Computed values

Formula & Case & Functional & Remark & Result \\
\hline
O vacancy in the vicinity of the a-InGaZnO₄/a-SiO₂ interface & 5.6 Å into the amorphous SiO2 from interface 2 & r2SCAN meta-GGA & one site in one model; one charge is only metastable; the same calculation in HSE06 missed its lab check & thermodynamic transition level ε(+2/+1) relative to the valence band maximum of amorphous InGaZnO₄ 2.81 eV; thermodynamic transition level ε(+1/0) relative to the valence band maximum of amorphous InGaZnO₄ -0.08 eV \\
C_O + H near the interface of amorphous Al₂O₃ on amorphous InGaZnO₄ & 1.2 Å into the amorphous InGaZnO4 from interface 1 & TASK & one site in one model; one charge is only metastable; the passivant doesn't stay bonded at the defect; includes a wider rearrangement of the stack; its depth differs with its charge; the same calculation in HSE06 missed its lab check & thermodynamic transition level ε(+5/+4) relative to the valence band maximum of amorphous InGaZnO₄ 4.43 eV \\
C replacing O near the interface of an amorphous HfO₂ layer on amorphous InGaZnO₄ & 3.7 Å into the amorphous InGaZnO4 from interface 2 & TASK & one site in one model; a metastable level in HSE06; the glass itself may hold the carrier; includes a wider rearrangement of the stack; an unsure charge correction; the same calculation in HSE06 missed its lab check & thermodynamic transition level ε(+5/+4) relative to the valence band maximum of amorphous InGaZnO₄ 0.48 eV \\